Computed values

Calculations on Sr2Ge (Fm-3m) with r²SCAN yield a calculated minimum vertical gap between the valence and conduction bands of 0.56 eV.
With HSE, we obtain for BeCO3·H2O (Cc, #9) a calculated minimum vertical gap between the valence and conduction bands of 7.86 eV, a density ρ of 1.97 g/cm3 and a signed distance to the hull of all other phases (positive above) of 26 meV per atom.
Calculations on Li4BaCaTe4 (P2/m, #10) with HSEsol yield a calculated minimum vertical gap between the valence and conduction bands of 2.85 eV, a density ρ of 4.21 g/cm3 and a signed distance to the hull of all other phases (positive above) of 21 meV per atom.
Calculations on Li2BaAs2 (I4/mmm, #139) with HSE yield a calculated minimum vertical gap between the valence and conduction bands of 1.07 eV.
With HSE, we obtain for B5CN (C2) a calculated minimum vertical gap between the valence and conduction bands of 2.78 eV.
Calculations on CsTlSn2Se6 (P-31m, #162) with HSEsol yield a calculated minimum vertical gap between the valence and conduction bands of 1.47 eV, a density ρ of 5.11 g/cm3 and a signed distance to the hull of all other phases (positive above) of 25 meV per atom.
Calculations on Li6OF4 (R-3m, #166) with r2SCAN+rVV10 yield a calculated minimum vertical gap between the valence and conduction bands of 5.41 eV.
With r²SCAN, we obtain for Cs2Ga2Sn3O10 (C2/m) a calculated minimum vertical gap between the valence and conduction bands of 2.92 eV.